Computed values

crystal  case  functional  remark  molecular ΔE_ads (negative for binding) [eV]
amorphous SiO2 surface bearing 4.1 OH groups per nm²  Mo(CO)6 adsorbed on a full inhibitor layer of butyl(dimethylamino)dimethylsilane (bound by SiMe2(nBu)(NMe2) + H* → SiC6H15* + C2H7N; 2.1 per nm²), 1.45 nm² cell  r2SCAN+rVV10  not checked against measurements; one patch of a glass that a learned potential made; the slab has a lower form  -0.46